Simulation summary

Crystal; Case; Method; Remark; Ionization energy [eV]
W₂Se₃Te; 2D sheet, biaxial strain ε∥ = +1%; HSE06; doubtful; 5.60
stannous oxide (SnO); 2D sheet; PBE; -; 5.35
Zr₄S₅Se₃; 2D sheet, biaxial strain ε∥ = +0.8%; HSE06@PBE; -; 6.45
W2Mo2S5Se3; sheet, +3.6% uniaxial strain in its plane, at right angles to a shortest lattice vector, other dimensions held; optB88-vdW; doubtful; 5.28